Simulation summary

| compound | symmetry | functional | remark | result | experiment |
|---|---|---|---|---|---|
| intermetallic La6MgIn | P4/mmm, No. 123 | r2SCAN | - | largest atomic moment 0.37 μB; magnetisation 0.03 T; size of the spin polarisation at Fermi level 17 % | - |
| calcium molybdenum nitride Ca3MoN3 | P6_3/m, No. 176 | r2SCAN | - | largest atomic moment 0.10 μB; magnetisation 0.09 T; size of the spin polarisation at Fermi level 52 % | - |
| copper palladium oxide CuPdO2 | P4_2/mmc, No. 131 | r²SCAN+U | - | largest atomic moment 0.62 μB; magnetisation 0.00 T; lead of parallel spins over the best other order -52 meV per magnetic atom | - |
| Ni2PtGeO6 | R3 | r²SCAN+U | - | largest atomic moment 1.68 μB; magnetisation 0.00 T; lead of parallel spins over the best other order -7 meV per magnetic atom | - |
| PrAc2RhO7 | Cmcm | r2SCAN | 4f moments left out; the magnetic order is undecided | largest atomic moment 0.87 μB; magnetisation 0.14 T; lead of parallel spins over the best other order 1 meV per magnetic atom | - |
| titanium tantalum oxide TiTa2O6 | P4_2/mnm, No. 136 | r2SCAN | - | largest atomic moment 0.90 μB; magnetisation 0.00 T; size of the spin polarisation at Fermi level 0.00 %; lead of parallel spins over the best other order -33.4 meV per magnetic atom | - |
| CrNa4SbO6 | C2, No. 5 | r²SCAN+U | - | largest atomic moment 2.49 μB; magnetisation 0.00 T; lead of parallel spins over the best other order -2 meV per magnetic atom | - |
| cobalt phosphide Co3P | Cmcm, No. 63 | r2SCAN | - | largest atomic moment 1.71 μB; magnetisation 0.73 T; size of the spin polarisation at Fermi level 24 %; lead of parallel spins over the best other order 20 meV per magnetic atom | - |
| strontium aluminum oxide SrAlO3 | Pm-3m, No. 221 | r2SCAN | - | largest atomic moment 0.31 μB; magnetisation 0.21 T; size of the spin polarisation at Fermi level 100 %; lead of parallel spins over the best other order 18 meV per magnetic atom | - |
| CuCr2Te4 | Fd-3m | r2SCAN | - | largest atomic moment 3.10 μB; magnetisation 0.36 T; size of the spin polarisation at Fermi level 37 %; lead of parallel spins over the best other order 30 meV per magnetic atom | ordered moment 1.982 μB (spinel, for Cr, 298 K, B site), saturation moment per atom 0.71 μB (approximate value) |
| copper titanium oxide Cu2TiO4 | I4_1/a, No. 88 | r²SCAN+U | the magnetic order is undecided | largest atomic moment 0.63 μB; magnetisation 0.35 T; lead of parallel spins over the best other order 1 meV per magnetic atom | - |
| intermetallic Co2TaSn | Fm-3m, No. 225 | r2SCAN | - | largest atomic moment 1.45 μB; magnetisation 0.60 T; size of the spin polarisation at Fermi level 90 %; lead of parallel spins over the best other order 44 meV per magnetic atom | - |